{"compound": "NiCp(NO) adsorbed on Ni-terminated δ-Ni2Si(100) (axes b < a < c) precovered with 15.3 Si per nm²", "system": "supercell area of 1.05 nm²", "method": "rev-vdW-DF2", "d_N–O of the adsorbed species [Å]": 1.47}